Simulation summary

Q: What does PBEsol+DMFT give for Fe1 Ni4 Pd1 Pt2 (space group P-4m2, #115) (P = 12 GPa)?
A: The maximum long-time d-shell magnetic moment in the paramagnetic phase is 2.478 μ_B and the largest instantaneous d-shell magnetic moment is 2.738 μ_B.

Task: estimate the PBEsol+DMFT result for Br1 N3 O3 Ru1 (space group P63mc, #186).
Answer: maximum long-time d-shell magnetic moment in the paramagnetic phase 0.000 μ_B and largest instantaneous d-shell magnetic moment 1.618 μ_B

Task: estimate the PBEsol+DMFT result for Al1 O6 Ru1 Sr2 (space group Fm-3m, #225) (remark: not the ground state).
Answer: maximum long-time d-shell magnetic moment in the paramagnetic phase 2.298 μ_B and largest instantaneous d-shell magnetic moment 2.621 μ_B

Q: What does PBEsol+DMFT give for Co4 Ir3 Rh1 (space group P4mm, #99)?
A: The maximum long-time d-shell magnetic moment in the paramagnetic phase is 1.272 μ_B, the largest instantaneous d-shell magnetic moment is 1.755 μ_B and the quasiparticle mass enhancement 1/Z is 2.455.

Q: What does PBEsol+DMFT give for LaCoAs (space group I41md)?
A: The maximum long-time d-shell magnetic moment in the paramagnetic phase is 0.440 μ_B, the largest instantaneous d-shell magnetic moment is 1.479 μ_B and the quasiparticle mass enhancement 1/Z is 1.568.

Task: estimate the PBEsol+DMFT result for C10H22MnN4O16P4 (space group P-1, #2) (P = 2.5 GPa).
Answer: maximum long-time d-shell magnetic moment in the paramagnetic phase 4.854 μ_B and largest instantaneous d-shell magnetic moment 4.868 μ_B

Q: What does PBEsol+DMFT give for Ba2CuO3 (space group Immm) (-1.2% uniaxial strain along [010])?
A: The maximum long-time d-shell magnetic moment in the paramagnetic phase is 0.050 μ_B, the largest instantaneous d-shell magnetic moment is 0.688 μ_B and the quasiparticle mass enhancement 1/Z is 1.199.

Task: estimate the PBEsol+DMFT result for Pt1 S6 V1 Zr1 (space group P3m1, #156) (at the lattice parameters of HfZrPtS6).
Answer: maximum long-time d-shell magnetic moment in the paramagnetic phase 1.183 μ_B, largest instantaneous d-shell magnetic moment 1.994 μ_B and quasiparticle mass enhancement 1/Z 2.111

Task: estimate the PBEsol+DMFT result for Co1 Ge1 Mo2 (space group F-43m, #216).
Answer: maximum long-time d-shell magnetic moment in the paramagnetic phase 0.519 μ_B, largest instantaneous d-shell magnetic moment 1.705 μ_B and quasiparticle mass enhancement 1/Z 1.595

Task: estimate the PBEsol+DMFT result for Ni3In2Bi (space group P6/mmm) (+0.75% biaxial strain in the (0001) plane).
Answer: maximum long-time d-shell magnetic moment in the paramagnetic phase 0.075 μ_B, largest instantaneous d-shell magnetic moment 0.966 μ_B and quasiparticle mass enhancement 1/Z 1.291

Q: What does PBEsol+DMFT give for Co1 Fe2 (space group P-3m1, #164) ((0001)-plane biaxial strain: +2.4%, cell clamped out of plane)?
A: The maximum long-time d-shell magnetic moment in the paramagnetic phase is 2.063 μ_B and the largest instantaneous d-shell magnetic moment is 2.500 μ_B.

Q: What does PBEsol+DMFT give for Al2 Au1 Co2 Ir1 Mn2 (space group Imma, #74)?
A: The maximum long-time d-shell magnetic moment in the paramagnetic phase is 3.601 μ_B and the largest instantaneous d-shell magnetic moment is 3.747 μ_B.